We ran r2SCAN+rVV10 on rescaled rev-vdW-DF2 geometries on Sc-terminated ScSi(010) with one Si atom 2.1 Å below the surface replaced by Ru (b > a > c) (remark: the same calculation in rev-vdW-DF2 missed its lab check on pure metals; run without spin, though it may be magnetic) and found that its substitution energy (Ru taken from solid Ru, Si returned to solid Si) is 1.19 eV.